DFT results

Q: What does r2SCAN+rVV10 give for NbAs₂(001) deposited on RuO₂(100), lattice match 4?
A: The work of separation per unit area is 3.23 J/m2, the shortest nearest-neighbor distance across the interface is 1.84 Å and the ΔΦ (NbAs₂ relative to RuO₂) is -1.80 eV.

Q: What does HSE06 with spin–orbit coupling give for the Cd₀.₆₂₅Zn₀.₃₇₅Se/Hg₀.₄₃₇₅Zn₀.₁₂₅Cd₀.₄₃₇₅S₀.₈₁₂₅Te₀.₁₈₇₅ interface, pseudomorphic on InP(001)?
A: The ΔE_c (Hg0.4375Zn0.125Cd0.4375S0.8125Te0.1875 relative to Cd0.625Zn0.375Se) is -0.570 eV, the ΔE_v (Cd0.625Zn0.375Se relative to Hg0.4375Zn0.125Cd0.4375S0.8125Te0.1875) is -0.107 eV, the calculated band gap E_g of Cd0.625Zn0.375Se is 1.62 eV and the calculated band gap E_g of Hg₀.₄₃₇₅Zn₀.₁₂₅Cd₀.₄₃₇₅S₀.₈₁₂₅Te₀.₁₈₇₅ is 0.941 eV.

Task: estimate the r²SCAN result for V2C in Pbcn.
Answer: net magnetization 0.00 μB/atom

Q: What does r2SCAN+rVV10 give for Ti₅Si₃(101̄0) deposited on TiPtSn(110)?
A: The shortest nearest-neighbor distance across the interface is 2.60 Å and the interface dipole is -0.758 eV.

Q: What does r2SCAN+rVV10 give for Fe₃Al(110) deposited on CoAl₂O₄(110)?
A: The shortest nearest-neighbor distance across the interface is 1.93 Å and the interface dipole is 0.175 eV.

Q: What does r2SCAN+rVV10 give for Bi₁₂SiO₂₀(110) deposited on AlGaAs₂(112) [zincblende (110)]?
A: The work of separation per unit area is 0.682 J/m2, the shortest nearest-neighbor distance across the interface is 1.78 Å and the interface dipole is -1.39 eV.

Q: What does r2SCAN+rVV10 with HSE06 band edges give for R-3m RbTbS2(0001) on F-43m BAs(111)B (remark: 4f levels left out)?
A: The ΔE_v (RbTbS₂ relative to BAs) is -0.566 eV and the ΔE_c (RbTbS₂ relative to BAs) is 0.805 eV.

Task: estimate the r2SCAN+rVV10 result for Mo₂C(111) covered by CuAu(101).
Answer: interface separation energy 2.98 J/m2, work of adhesion W_ad (at most 2γ_metal) 2.81 J/m2, contact angle 0 deg and equilibrium interface separation d_eq 1.40 Å

Task: estimate the r²SCAN result for Hf4C3O in Cmmm.
Answer: mass density 12.94 g cm⁻³, formation energy with respect to competing phases 25 meV atom⁻¹, energy of cohesion 7.98 eV/atom and DOS at E_F 0.20 per eV per atom

Q: What does r2SCAN+rVV10 give for P4mm BaTiO3(110) on Fdd2 Sr3As4(010)?
A: The work of separation per unit area is 0.823 J/m2, the shortest nearest-neighbor distance across the interface is 2.31 Å and the interface dipole is 0.163 eV.

Q: What does r2SCAN+rVV10 with HSE06 band edges give for KI(110) deposited on Sb₂Se₃(100)?
A: The ΔE_v (KI relative to Sb₂Se₃) is -0.731 eV and the ΔE_c (KI relative to Sb₂Se₃) is 2.64 eV.

Q: What does r2SCAN+rVV10 with HSE06 band edges give for CaCO₃(101̄4) covered by Au(111)?
A: The n-type SBH is 4.40 eV.

Task: estimate the r2SCAN+rVV10 with HSE06 band edges result for I-42d ZnSnAs2(100) on Pm-3m BaSnO3(100), fit 2.
Answer: ΔE_v (ZnSnAs₂ relative to BaSnO₃) 2.43 eV and ΔE_c (ZnSnAs₂ relative to BaSnO₃) 0.484 eV

Q: What does r2SCAN+rVV10 give for Ga₄GeO₈(001) deposited on TiO₂(100) [P4₂/mnm]?
A: The work of separation per unit area is 1.25 J/m2, the shortest nearest-neighbor distance across the interface is 1.89 Å and the interface dipole is 0.409 eV.

Q: What does r²SCAN give for CaZr₂Ir₂ in I4/mmm?
A: The mass density is 8.99 g cm⁻³, the formation energy with respect to competing phases is 2 meV atom⁻¹, the energy of cohesion is 6.32 eV/atom and the DOS at E_F is 0.70 per eV per atom.

Task: estimate the r2SCAN+rVV10 with HSE06 band edges result for P63mc BeO(0001)A on P21 Te2O5(001).
Answer: ΔE_v (BeO relative to Te₂O₅) -1.80 eV and ΔE_c (BeO relative to Te₂O₅) 4.46 eV